formula & symmetry & method & remark & bulk modulus [GPa] \\
\hline
HfTiNb6 & Cmmm & MACE-MPA-0 (machine-learned potential) & - & 134 \\
Zr4AgGa & I422 & PET-OMat-S (machine-learned potential) & - & 97 \\
ZrNb2Al & P4/mmm & hybrid DFT (HSE06) & - & 128 \\
AgCu2Sn & Ama2 & PET-MAD-S 1.6 (machine-learned potential) & - & 101 \\
InGeSbI$_6$ & P312, no. 149 & DFT-PBEsol & - & 16 \\
Ti2ZrVGe2 & P-4m2 & hybrid DFT (HSE06) & - & 138 \\
CrAl5 & P6322 & PET-OMAD-S (machine-learned potential) & - & 103 \\
ZnFe$_7$N$_2$ & I4/mmm, no. 139 & PET-OMat-S (machine-learned potential) & - & 170 \\
W$_2$Ni$_6$MgZn$_3$ & I4mm, no. 107 & MACE-MPA-0 (machine-learned potential) & - & 152 \\
W$_2$V$_4$C$_5$Si & P3m1, no. 156 & PET-OMat-S (machine-learned potential) & - & 282 \\
SrAlGaPo$_4$ & I222, no. 23 & HISS & - & 25 \\
InGa$_4$PSb$_4$ & I$\bar{4}$, no. 82 & PET-MAD-S 1.6 (machine-learned potential) & - & 50 \\
Mg$_3$Y$_6$CuNi$_2$ & Cmmm, no. 65 & DFT-PBEsol & - & 52 \\
LiCuH & P4/mmm, no. 123 & PET-OMat-S (machine-learned potential) & doubtful: it relaxed to a cell whose proportions differ from the given one's by over 8% & 68 \\
LaCo$_2$Ga$_2$B & P4/mmm, no. 123 & PET-OMat-S (machine-learned potential) & - & 110 \\
ordered CdAs$_{1.25}$P$_{0.75}$ & P2, no. 3 & PET-OMAD-S (machine-learned potential) & - & 44 \\
Ti$_3$Ir$_2$NiZn$_3$ & P$\bar{6}$2m, no. 189 & MACE-MPA-0 (machine-learned potential) & - & 122 \\
LaAlSn$_2$ & P$\bar{3}$m1, no. 164 & PET-MAD-S 1.6 (machine-learned potential) & - & 60 \\
Zn$_9$Al$_2$Ga & P$\bar{1}$, no. 2 & PET-OMat-S (machine-learned potential) & - & 61 \\
CsRb$_2$YI$_6$ & R3, no. 146 & PET-MAD-S 1.6+D3(BJ) (machine-learned potential) & - & 10 \\
TaMoN$_2$ & P321, no. 150 & DFT-PBEsol & - & 325 \\
Pb$_2$Sn$_2$HgS$_5$ & Cm, no. 8 & MACE-MPA-0 (machine-learned potential) & - & 32 \\
HgZn$_2$In$_2$O$_6$ & R3m, no. 160 & MACE-MPA-0 (machine-learned potential) & doubtful: the cell is unstable against strain in DFT & 121 \\
Ga$_3$AlPBi$_3$ & Pmm2, no. 25 & DFT-PBEsol & - & 49 \\